First-principles data

KIBr2 [R-3m] by SCAN (remark: doubtful: it includes the strain energy of another functional's geometry) -> ΔH_f -1.18 eV atom⁻¹